Calculated properties

* BiSc4Sb3Se4 [I4mm]: r2SCAN meta-GGA density of states within about 0.4 eV of the Fermi energy 0.448 states/eV per atom